DFT results

Q: What does r2SCAN give for MnCu2Au6 intermetallic in No. 12?
A: The states at Fermi level with spin-orbit coupling is 0.29 per eV per atom.

Task: estimate the r2SCAN result for NbV14W intermetallic in No. 65.
Answer: states at Fermi level with spin-orbit coupling 1.15 per eV per atom and cohesive energy with spin-orbit coupling 4.93 eV/atom

Q: What does r2SCAN give for YOsRhSi2 (yttrium osmium rhodium silicide) in No. 119?
A: The states at Fermi level with spin-orbit coupling is 0.31 per eV per atom and the cohesive energy with spin-orbit coupling is 6.29 eV/atom.

Task: estimate the r2SCAN result for Pt2RhSi in Fmmm.
Answer: states at Fermi level with spin-orbit coupling 0.71 per eV per atom and cohesive energy with spin-orbit coupling 5.58 eV/atom

Q: What does r2SCAN give for Sc2MnIr5B2 (scandium manganese iridium boride) in No. 127?
A: The states at Fermi level with spin-orbit coupling is 0.29 per eV per atom and the cohesive energy with spin-orbit coupling is 6.40 eV/atom.

Task: estimate the r2SCAN result for ordered Ba0.5Sr0.5Sn in No. 26.
Answer: states at Fermi level with spin-orbit coupling 0.34 per eV per atom

Task: estimate the r2SCAN+rVV10 result for CoTe2I in C2/m.
Answer: states at Fermi level with spin-orbit coupling 0.61 per eV per atom

Q: What does r2SCAN give for Pd3PtSn intermetallic in No. 62?
A: The states at Fermi level with spin-orbit coupling is 0.39 per eV per atom.

Q: What does r2SCAN+rVV10 give for Ca3Rh2Bi4 intermetallic in No. 12?
A: The states at Fermi level with spin-orbit coupling is 0.49 per eV per atom.

Task: estimate the r2SCAN result for Sc3Zr3RuTe2 (scandium zirconium ruthenium telluride) in No. 189.
Answer: states at Fermi level with spin-orbit coupling 0.45 per eV per atom

Task: estimate the r2SCAN+rVV10 result for Y4InTe2Se in No. 10.
Answer: states at Fermi level with spin-orbit coupling 0.42 per eV per atom

Q: What does r2SCAN give for γ-Pt2Zn11?
A: The states at Fermi level with spin-orbit coupling is 0.11 per eV per atom and the cohesive energy with spin-orbit coupling is 2.33 eV/atom.

Task: estimate the r2SCAN result for Bi3SiO7 in No. 173.
Answer: states at Fermi level with spin-orbit coupling 0.26 per eV per atom

Task: estimate the r2SCAN+rVV10 result for K2U2HfTe6 (potassium uranium hafnium telluride) in No. 12.
Answer: states at Fermi level with spin-orbit coupling 0.13 per eV per atom

Q: What does r2SCAN give for RhAu5 intermetallic in No. 38?
A: The states at Fermi level with spin-orbit coupling is 0.48 per eV per atom.

Task: estimate the r2SCAN result for NbSiSb in P4/nmm.
Answer: states at Fermi level with spin-orbit coupling 0.15 per eV per atom